Simulation summary

Ag2CdSiS4 in Pmn2_1 by r2SCAN → average longitudinal optical (LO) phonon energy 31 meV
orthorhombic calcium silicon nitride by r2SCAN → average longitudinal optical (LO) phonon energy 67 meV
3R-molybdenum(IV) telluride by r2SCAN+rVV10 and r2SCAN → average longitudinal optical (LO) phonon energy 31 meV
Y2GaSbO7 in Imma by r2SCAN → average longitudinal optical (LO) phonon energy 61 meV